Simulation summary

According to RPBE//rev-vdW-DF2, the reaction Mo(PhEt)2* → Mo(PhEt)* + PhEt* on Mo(110) precovered with 0.6 PhEt per nm² (1.75 nm² cell, PhEt: ethylbenzene) (remark: the path may rise further; only an estimate, as no saddle converged; the reactant is unbound in this method, so this means little) has an E_a from the adsorbed reactant of 1.25 eV.

According to rev-vdW-DF2, the reaction Ni(iPr-dad)2* → Ni(CH3CH(CH3)NCHCHNC(CH3)CH3)(iPr-dad)* + H* on Ni/Si-terminated NiSi(111) precovered with 7.8 Ni per nm² (1.54 nm² cell, iPr-dad: 1,4-diisopropyl-1,4-diazabutadiene) (remark: this method missed its lab check on clean surfaces' barriers; the barrier may be too high, as the path starts above the reactants' lowest state) has an E_a from the adsorbed reactant of 1.14 eV and an apparent activation barrier, referenced to the gas-phase reactant of -1.81 eV.

At the rev-vdW-DF2 level, H₂O* → OH* + H* on Rh(211) precovered with 5.6 Cl/nm² (supercell area of 1.07 nm²) (remark: this method missed its lab check on clean surfaces' barriers) shows an E_a from the adsorbed reactant of 1.13 eV, a reverse activation barrier from the separately adsorbed products of 0.67 eV, an apparent activation barrier, referenced to the gas-phase reactant of 0.40 eV and a ΔΔE_TS (covered − clean, each vs. gas phase) of 0.42 eV.

At the rev-vdW-DF2 level, the step N₂O* → NO* + N* on p-cymene-precovered Ru(0001) (0.6 p-cymene/nm²) (1.59 nm² cell, cymene: p-cymene) (remark: this method missed its lab check on clean surfaces' barriers) shows an E_a from the adsorbed reactant of 0.08 eV and a reverse activation barrier from the separately adsorbed products of 2.34 eV.

According to optB88-vdW//rev-vdW-DF2, the elementary step HCO* → CO* + H* on the Al/Cu-terminated η2-CuAl(001) surface, with cell axes ordered b < c < a (remark: the same calculation in rev-vdW-DF2 missed its lab check) has an E_a from the adsorbed reactant of 0.87 eV.

At the RPBE//rev-vdW-DF2 level, the reaction iPr-amd* → CH3CH(CH3)NCCH3* + CH3CH(CH3)N* on Al-terminated NiAl(100) (iPr-amd: N,N'-diisopropylacetamidinate) shows an E_a from the adsorbed reactant of 0.48 eV.

According to RPBE//rev-vdW-DF2, CH₂CCHC* → CH₂C* + CHC* on Ir(111) precovered with 3.9 N atoms/nm² (supercell area of 1.03 nm²) has an E_a from the adsorbed reactant of 1.46 eV, a reverse activation barrier from the separately adsorbed products of 1.06 eV and a ΔΔE_TS (covered − clean, each vs. gas phase) of 0.85 eV.

According to rev-vdW-DF2, the reaction Hf(CH3)(NH3)Cp2* → Hf(CH3)(NH2)Cp2* + H* on Hf/N-terminated HfN(100) (remark: this method missed its lab check) has an E_a from the adsorbed reactant of 0.53 eV.

At the optB88-vdW//rev-vdW-DF2 level, decomposition of adsorbed Ru(C₂H₅)Cl(CO)₃ to adsorbed RuCl(CO)₃ and adsorbed C₂H₅ on Al/Ru-terminated RuAl(110) (remark: the same calculation in rev-vdW-DF2 missed its lab check; a ligand is bound by another atom than usual) shows an E_a from the adsorbed reactant of 1.60 eV.

According to RPBE//rev-vdW-DF2, SiCl₄* → SiCl₃* + Cl* on the Si-terminated CoSi₂(111) surface with 1.3 iPr-amd/nm² preadsorbed (1.49 nm² cell, iPr-amd: N,N'-diisopropylacetamidinate) (remark: the saddle is mainly another motion than the bond's breaking; the reactant is unbound in this method, so this means little) has an E_a from the adsorbed reactant of 2.19 eV.